{"compound": "the gas-phase dissociative ionization e⁻ + Nb(NMe2)3 → Nb(NMe2)2⁺ + NMe2 + 2 e⁻", "method": "PBE0-D3(BJ)//ωB97X-D3(BJ)", "remark": "not checked against measurements", "reaction threshold energy from thermochemistry at 0 K [eV]": 8.86}
{"compound": "gas-phase dissociative electron attachment e⁻ + Ru(acac)2(CO)2 → Ru(acac)2(CO)⁻ + CO", "system": "acac: acetylacetonato", "method": "r2SCAN-D4//ωB97X-D3(BJ)", "remark": "not checked against measurements", "reaction threshold energy from thermochemistry at 0 K [eV]": 0.86}
{"compound": "electron-impact fragmentation of TaCl4(OH) gas into the cation TaCl3(OH)⁺ and the atomic anion Cl⁻", "method": "B2GP-PLYP-D3(BJ)//ωB97X-D3(BJ)", "remark": "not checked against measurements", "reaction threshold energy from thermochemistry at 0 K [eV]": 7.00}
{"compound": "the gas-phase dissociative electron attachment e⁻ + GeH(OH) → Ge(OH)⁻ + H", "method": "B2GP-PLYP-D3(BJ)//ωB97X-D3(BJ)", "remark": "not checked against measurements", "reaction threshold energy from thermochemistry at 0 K [eV]": 2.24}